Calculated properties

According to SevenNet-l3i5 (machine-learned potential), GaAl3PAs3 (R3m) has a volume per atom of 23 Å^3/atom.

According to GGA-PBEsol, LaLiBi2 (P4/nmm) (on the lattice of LaPdBi2) (remark: without LO-TO splitting) has a highest-frequency Γ mode without LO–TO splitting of 373 cm⁻¹.

According to r2SCAN+D3(BJ), W3V (P4/mmm, no. 123) has a density of states N(E) averaged over approximately EF ± 0.2 eV of 0.355 states/eV per atom, a mean Fermi speed of 7.352 10⁵ m/s, an orientationally averaged unscreened plasma frequency of 6.547 eV, a basal-plane Drude plasma energy ħω_p of 6.474 eV, a bare c-axis plasma frequency ωp,c of 6.691 eV and an orientationally averaged ρλ figure of merit of 10.51 10⁻¹⁶ Ω m².

Experiment gives BAs (F-43m) a thermal conductivity of 1000 W/(m K) (zincblende, single crystal, grown by chemical vapor transport). At the GGA-PBEsol level, cubic BAs shows a Tr(κL)/3 at 300 K of 1266 W m-1 K-1 and an average κL at 300 K (isotopically pure) of 1466 W m-1 K-1.

According to PET-OMat-S (machine-learned potential), NiMn3Y2Ge4 (C222, no. 21) has a volume per atom of 17 Å^3/atom.

According to HSE06+D3(BJ), TiSn2Se6 (R-3, no. 148) (remark: without LO-TO splitting) has a highest-frequency Γ mode without LO–TO splitting of 284 cm⁻¹.

According to HSE, TaRu2In (Fm-3m) has a min. optical phonon freq. at Γ (imag. as negative) of 146.4 cm⁻¹.

At the PET-MAD-S 1.6 (machine-learned potential) level, V2Ti2C3N (Cmmm, no. 65) shows a min. optical phonon freq. at Γ (imag. as negative) of 158.7 cm⁻¹.

According to mBEEF, RhTi6Te2 (P-62m, no. 189) has a density of states N(E) averaged over approximately EF ± 0.2 eV of 0.790 states/eV per atom.

At the GGA-PBEsol level, Ag2ZnAuLa2 (Cm, no. 8) shows a volume per atom of 23 Å^3/atom.

According to r2SCAN+SOC, GaNb (Cmcm, no. 63) has a volume per atom of 16 Å^3/atom.

According to PET-MAD-S 1.6+D3(BJ) (machine-learned potential), PdPbF6 (R-3) has an elastic stiffness constant C44 of 17.10 GPa, a Hill-averaged Poisson ratio of 0.352, a longitudinal wave velocity of the polycrystalline aggregate of 2.609 km/s, a polycrystalline transverse sound velocity of 1.246 km/s and a θD^el of 169.3 K.

At the HSE level, A15 PtCr3 shows a calculated Eg of 0.0 eV.

At the r²SCAN level, CoMn3B2 (Fmm2, no. 42) (remark: doubtful: the cell and its end members may not have kept one structure) shows an excess enthalpy over a mechanical mixture of I4/mcm Mn2B and I4/mcm Co2B of -86.31 meV atom⁻¹.

According to MACE-MPA-0 (machine-learned potential), HfRu3B (Pm-3m) has a volume per atom of 14 Å^3/atom.

At the r²SCAN level, Co3InN (Pm-3m) (on the lattice of Co3PdN) shows a net magnetization of 0.7 μ_B/atom.